Formula & Symmetry & Case & Theory & Remark & Result & experiment \\
\hline
KO3Cl phase II & R3m & - & r2SCAN & - & formation energy -0.8 eV per atom & KO3Cl (monoclinic, P21/m): formation enthalpy = -93.5 kcal/mol (298 K) \\
rutile IrO2 & - & (100) surface plane, 6.7 Å film & PBE & doubtful: it includes the strain energy of another functional's geometry & surface energy 2.0 J/m² & - \\